DFT results

Compound	Symmetry	Case	Method	Remark	N(E) within ~0.4 eV of E_F [states/eV per atom]
Ge3C	R3m, #160	neutral point defect V(Ge) (next to 1 C), supercell of 28 atoms	r²SCAN	-	0.144
ordered W0.5Mo0.5STe	Pm, #6	point defect Sb(S) (site 4 of 4), with 25% antimony	r2SCAN+rVV10	-	0.327
CuIrMo6	P4/mmm, #123	point defect W(Mo) (next to 4 Ir and 8 Mo), with 16.7% tungsten	GGA-PBE	-	0.833
SnTaZrSe6	P3m1, #156	neutral point defect Se(i), supercell of 36 atoms	r2SCAN+D3(BJ)	-	0.256
FeLiP	P4/nmm, #129	point defect Cu(Fe), substituted fraction x = 1/8	LDA	-	0.399
Ge	-	-	GGA-PBE	-	0.043
InAl3C3	P-6m2	P substituting for C (4-fold site), 1 in 12	SCAN	-	0.195
ordered NbW0.5Mo0.5Se4	Pmm2, #25	neutral point defect V(Se) (next to 2 Mo and 1 Nb), supercell of 24 atoms	r2SCAN+D3(BJ)	doubtful: the cells may differ in a second way, such as a distortion that only some of them made, so their differences needn't come from the stated change	0.382
WC-type ZrTe	-	-	r²SCAN	-	0.228
ordered Hf0.25Zr0.75N	P-1, #2	point defect Se(N) (site 5 of 5), substituted fraction x = 1/16	GGA-PBEsol	-	0.329
Ni3PtSi4	P4mm, #99	-	GGA-PBE	-	0.287
Ti3Hf2C2N3	R3m	neutral N vacancy (site 3 of 3), 40-atom cell	GGA-PBEsol	-	0.312
BAlAsSb	Pmm2, #25	-	GGA-PBEsol	-	0.114
MoTaS2Se2	P-6m2, #187	point defect Nb(Ta), substituted fraction x = 1/4	rev-vdW-DF2	doubtful: the cells may differ in a second way, such as a distortion that only some of them made, so their differences needn't come from the stated change	0.477
ordered Hf0.5Zr0.5N	P-6m2, #187	neutral point defect V(N), supercell of 36 atoms	GGA-PBE	-	0.274
SnTiSe4	P21/m, #11	point defect In(Sn), with 25% indium	LDA	-	0.349